DFT results

In2PAs (Pmc21), Ga substituting for In (site 2 of 2), 1 in 16 | DFT-PBEsol | calculated gap between filled and empty levels: 0.179 eV